We ran HSE12 on a sheet of Sb2SeTe2 (P2/m) (1 layer) and found that its ionization potential is 5.46 eV.
When a neutral Te-on-Zr antisite in a sheet of ZrTeS4 (simulation box of 36 atoms) is calculated with r²SCAN+D3(BJ), the ionization potential is 6.25 eV.
When a (010) thin film of Ba3SnCl2 (slab thickness of about 10 Å, indexed in the ordered cell, Ba atoms nearest the surface replaced with Ca) is calculated with DFT-PBEsol, the ionization potential is 3.12 eV.
When the (100) surface of FrK2CrO4 (I-42m, #121) (15.9 Å thick layer) is calculated with DFT-HSE06, the ionization potential is 4.18 eV.
We ran DFT-PBEsol on the (100) surface of TlInF3 (I4/mmm, #139) (8.6 Å thick layer) and found that its ionization potential is 5.75 eV.
When the (001) surface of MgNb2S4 (Pnnm, #58) (5.0 Å thick layer) is calculated with DFT-HSE06 (remark: doubtful), the ionization potential is 4.92 eV.
When the (001) surface of SiGe (P4122) (6.9 Å film, hydrogen-capped) is calculated with HISS, the ionization potential is 6.02 eV.
When N incorporated on the S sublattice (next to 2 Mo and 1 W) in a sheet of ordered W0.5Mo0.5SSe (substitution level 1/12) is calculated with DFT-HSE06 (remark: doubtful), the ionization potential is 5.37 eV.
When a freestanding sheet of Sr2SnI6 (C2/m, #12) (1L nanosheet) is calculated with HLE17, the ionization potential is 7.66 eV.
When the (010) surface of BaScCuSe3 (P21/m) (4.0 Å film) is calculated with HSEsol, the ionization potential is 5.79 eV.
When the (010) surface of GaAl4P4As (Cm) (5.8 Å film) is calculated with DFT-HSE06, the ionization potential is 6.01 eV.
We ran PBEsol+SOC on a (010) film of LuYO4 (about 7 Å thick (on the ordered crystal's own axes)) and found that its ionization potential is 4.24 eV.